Simulation summary

A neutral vacant phosphorus site (Va_P) (site 1 of 2) in Ga₅AlP₂As₄ (P3m1) (36-atom cell, μ_i = μ_i(pure element)) was studied in PBEsol, where its energy of formation equals 3.3 eV.